Computed values

Crystal	Space group	Method	ΔE_mix vs. P4/nmm LiTiPtGa and P4/nmm LiTiPtAl [meV atom⁻¹]
AlGaLi2Pt2Ti2	No. 99	PET-OMAD-S (machine-learned potential)	1.249